Computed values

| Crystal | Case | Method | Remark | Result |
|---|---|---|---|---|
| low-density amorphous InGaZnO₄ (4.75 g/cm³) | Ga atom (bonded to 4 O; 4.00 Å from the defect) at an O vacancy holding one H (charge +1; as H on metal; the missing O was bonded to 3 In; nearest metals In at 2.0 Å, In at 2.2 Å, In at 2.3 Å, Ga at 3.2 Å and Zn at 3.6 Å) | LAK on r²SCAN geometries | such values missed their lab check; a learned potential made the glass | quadrupole coupling C_Q of ⁷¹Ga 11.3 MHz |
| amorphous InGaZnO_x (In/Ga/Zn molar ratio 1/1/2) | Ga atom (bonded to 6 O at 1.89 to 2.12 Å), sample 6, generated by quenching, no defect introduced | LAK on r²SCAN geometries | such values missed their lab check; a learned potential made the glass | quadrupole coupling C_Q of ⁷¹Ga 11.6 MHz |
| amorphous In-Ga-Zn oxide (In:Ga:Zn = 3:2:1) | Ga atom (bonded to 5 O; 3.97 Å from the defect) at an O vacancy holding two H (charge 0; as two H on metals; the missing O was bonded to 2 In and 1 Zn; nearest metals In at 2.0 Å, Zn at 2.3 Å, In at 2.4 Å, Ga at 2.8 Å and Ga at 3.4 Å) | r2SCAN | such values missed their lab check; a learned potential made the glass | quadrupole coupling C_Q of ⁷¹Ga 11.8 MHz; field-gradient asymmetry η 0.78 |
| amorphous In-Ga-Zn oxide (In:Ga:Zn = 1:3:2) | Ga atom (bonded to 4 O at 1.82 to 1.85 Å), defect-free, quenched sample 4 | r2SCAN | such values missed their lab check; a learned potential made the glass | quadrupole coupling C_Q of ⁷¹Ga -11.7 MHz; field-gradient asymmetry η 0.80 |
| amorphous Ga-Zn oxide (Ga:Zn = 5:1) | Ga atom (bonded to 5 O; 3.07 Å from the defect) at interstitial H (charge +1; as a hydroxyl; nearest metals Ga at 2.5 Å, Ga at 2.5 Å, Zn at 2.6 Å, Zn at 2.9 Å and Ga at 3.1 Å) | r2SCAN | such values missed their lab check; a learned potential made the glass | quadrupole coupling C_Q of ⁷¹Ga -17.2 MHz; field-gradient asymmetry η 0.49 |
| amorphous In-Ga oxide (In:Ga = 1:1) | Ga atom (bonded to 4 O at 1.82 to 1.88 Å), defect-free, quenched sample 1 | r2SCAN | such values missed their lab check; a learned potential made the glass | quadrupole coupling C_Q of ⁷¹Ga 11.6 MHz; field-gradient asymmetry η 0.78 |
| amorphous Ga₂O₃ | Ga atom (bonded to 4 O; 3.77 Å from the defect) at interstitial H (charge -1; as H on metal; nearest metals Ga at 1.6 Å, Ga at 2.5 Å, Ga at 2.6 Å, Ga at 2.8 Å and Ga at 3.7 Å) | LAK on r²SCAN geometries | such values missed their lab check; a learned potential made the glass; usually not the lowest form at this charge; includes a lasting rearrangement of the glass | quadrupole coupling C_Q of ⁷¹Ga -12.8 MHz |
| amorphous InGaZnO_x (In/Ga/Zn molar ratio 4/2/3) | Ga atom (bonded to 4 O; to 5 O without the defect; 2.50 Å from the defect) at an O vacancy (charge +2; the missing O was bonded to 2 In, 1 Ga and 1 Zn; nearest metals Zn at 2.0 Å, In at 2.3 Å, In at 2.4 Å, Ga at 2.5 Å and Ga at 2.7 Å) | r2SCAN | such values missed their lab check; a learned potential made the glass | quadrupole coupling C_Q of ⁷¹Ga 35.6 MHz; field-gradient asymmetry η 0.18 |
| amorphous InGaZnO_x (In/Ga/Zn molar ratio 1/4/1) | Ga atom (bonded to 4 O; to 5 O without the defect; 3.57 Å from the defect) at an O vacancy (charge +2; the missing O was bonded to 1 In and 2 Ga; nearest metals Ga at 1.7 Å, Ga at 2.1 Å, In at 2.8 Å, Zn at 3.0 Å and Ga at 3.4 Å) | LAK on r²SCAN geometries | such values missed their lab check; a learned potential made the glass | quadrupole coupling C_Q of ⁷¹Ga 21.6 MHz |
| non-crystalline In-Ga oxide of metal composition In:Ga = 1:2 | Ga atom (bonded to 4 O; to 5 O without the defect; 2.03 Å from the defect) at an O vacancy holding one H (charge +1; as H on metal; the missing O was bonded to 1 In and 2 Ga; nearest metals Ga at 1.9 Å, Ga at 2.0 Å, In at 2.3 Å, In at 3.3 Å and Ga at 3.5 Å) | HSE06 on r²SCAN geometries | such values missed their lab check; a learned potential made the glass | quadrupole coupling C_Q of ⁷¹Ga -28.4 MHz |
| non-crystalline Ga-Zn oxide of metal composition Ga:Zn = 1:2 | Ga atom (bonded to 4 O at 1.79 to 1.92 Å), sample 2, generated by quenching, no defect introduced | r2SCAN | such values missed their lab check; a learned potential made the glass | quadrupole coupling C_Q of ⁷¹Ga 19.3 MHz; field-gradient asymmetry η 0.59 |
| amorphous InGaZnO_x (In/Ga/Zn molar ratio 2/2/1) | Ga atom (neighbours O at 1.86, 1.88 and 1.90 Å; H at 1.58 Å; nearest metal Zn at 3.08 Å; 1.58 Å from the defect) at interstitial H (charge -1; as H on metal; nearest metals Ga at 1.6 Å, In at 2.5 Å, Zn at 3.3 Å, Zn at 3.3 Å and In at 3.3 Å) | HSE06 on r²SCAN geometries | such values missed their lab check; a learned potential made the glass; usually not the lowest form at this charge | quadrupole coupling C_Q of ⁷¹Ga -15.6 MHz; field-gradient asymmetry η 0.38 |
| amorphous Ga-Zn oxide (Ga:Zn = 2:1) | Ga atom (bonded to 4 O; 2.17 Å from the defect) at an O vacancy (charge +2; the missing O was bonded to 3 Ga; nearest metals Ga at 2.2 Å, Ga at 2.2 Å, Ga at 2.8 Å, Ga at 3.3 Å and Zn at 3.4 Å) | r2SCAN | such values missed their lab check; a learned potential made the glass; includes a lasting rearrangement of the glass | quadrupole coupling C_Q of ⁷¹Ga -19.9 MHz; field-gradient asymmetry η 0.86 |
| amorphous In-Ga-Zn oxide (In:Ga:Zn = 2:1:1) | Ga atom (bonded to 5 O; 2.33 Å from the defect) at an O vacancy (charge +2; the missing O was bonded to 2 Ga and 1 Zn; nearest metals Zn at 2.0 Å, Ga at 2.2 Å, Ga at 2.3 Å, Ga at 2.5 Å and Ga at 3.3 Å) | LAK on r²SCAN geometries | such values missed their lab check; a learned potential made the glass | quadrupole coupling C_Q of ⁷¹Ga -15.5 MHz |
| amorphous InGaZnO_x (In/Ga/Zn molar ratio 1/3/6) | Ga atom (bonded to 4 O; 3.59 Å from the defect) at an O vacancy holding one H (charge +1; as H on metal; the missing O was bonded to 1 Ga and 3 Zn; nearest metals Zn at 1.7 Å, Zn at 1.9 Å, Zn at 2.2 Å, Ga at 2.9 Å and Zn at 2.9 Å) | LAK on r²SCAN geometries | such values missed their lab check; a learned potential made the glass | quadrupole coupling C_Q of ⁷¹Ga 11.6 MHz |
| amorphous InGaZnO_x (In/Ga/Zn molar ratio 2/1/2) | Ga atom (with a share of the trapped electrons; neighbours O at 1.86, 1.91 and 1.91 Å; nearest metal Ga at 2.57 Å; 1.65 Å from the defect) at an O vacancy (charge 0; the missing O was bonded to 2 Ga and 1 Zn; nearest metals Ga at 1.4 Å, Ga at 1.7 Å, Zn at 2.0 Å, Zn at 3.0 Å and In at 3.2 Å) | r2SCAN | such values missed their lab check; a learned potential made the glass | quadrupole coupling C_Q of ⁷¹Ga 13.7 MHz; field-gradient asymmetry η 0.60 |
| amorphous InGaZnO_x (In/Ga/Zn molar ratio 1/2/1) | Ga atom (bonded to 4 O; 3.39 Å from the defect) at interstitial H (charge -1; as H on metal; nearest metals Ga at 1.7 Å, Zn at 1.7 Å, Ga at 2.5 Å, Zn at 2.7 Å and Ga at 3.0 Å) | HSE06 on r²SCAN geometries | such values missed their lab check; a learned potential made the glass; usually not the lowest form at this charge; includes a lasting rearrangement of the glass | quadrupole coupling C_Q of ⁷¹Ga -12.4 MHz |
| amorphous In-Ga-Zn oxide (In:Ga:Zn = 2:3:1) | Ga atom (bonded to 5 O at 1.87 to 2.05 Å), defect-free, quenched sample 2 | LAK on r²SCAN geometries | such values missed their lab check; a learned potential made the glass | quadrupole coupling C_Q of ⁷¹Ga -19.9 MHz |
| amorphous InGaZnO_x (In/Ga/Zn molar ratio 4/1/1) | Ga atom (bonded to 4 O at 1.85 to 1.91 Å), sample 2, generated by quenching, no defect introduced | LAK on r²SCAN geometries | such values missed their lab check; a learned potential made the glass | quadrupole coupling C_Q of ⁷¹Ga 31.6 MHz |